DFT results

C₇H₇IO₂ (#4)
functional: r²SCAN+rVV10
electron effective mass along b: 1.6 m_e

ThPtH (P21/m)
functional: r2SCAN meta-GGA
wavelength at the reflectance minimum: 610 nm
reflectivity at the dip: 42 %

Bi₂Au₉Ba (#166)
functional: r2SCAN meta-GGA
ħω_p: 3.43 eV
root-mean-square Fermi velocity: 5.53 ×10⁵ m/s
resistivity–mean free path product (ρλ): 24.9 ×10⁻¹⁶ Ω m²
minimum plasma energy ħω_p: 3.18 eV
largest principal plasma frequency: 3.55 eV
best-axis ρλ: 23.4 ×10⁻¹⁶ Ω m²

Cr₈MoV₂ (#12)
functional: r2SCAN meta-GGA
avg. Bader vol. (V): 12.1 Å³
avg. Bader vol. (Mo): 16.7 Å³
avg. Bader vol. (Cr): 13.0 Å³